Within DFT-PBEsol, Ba₄AsS₃ in Pm-3m is found to have a DOS near EF (about ±0.2 eV) of 0.490 states/eV per atom, a shear modulus (VRH average) of 20.90 GPa, a Hill-averaged Young's modulus of 53.99 GPa, a single-crystal elastic constant C11 of 86.40 GPa, a single-crystal elastic constant C12 of 21.51 GPa and a single-crystal elastic constant C44 of 15.46 GPa. A15 trivanadium silicide was studied in LAK, where its DOS near EF (about ±0.2 eV) equals 1.372 states/eV per atom.